We ran HSE on Cu2IBr (P-4m2) (remark: doubtful: it includes the strain energy of another functional's geometry) and found that its mixing enthalpy with respect to F-43m CuBr and F-43m CuI is 6.718 meV atom⁻¹.